DFT results

compound, symmetry, system, method, calculated energy gap [eV], lab value
wurtzite AlN, -, -0.75% axial strain in the [11-20] direction, HSE06@PBE, 5.60, "unstrained AlN (adamantine, P63mc): band gap 6.2 eV (300 K)"
trigonal In3SbBi2, "P3m1, trigonal", -, PW91+SOC, 0.00, -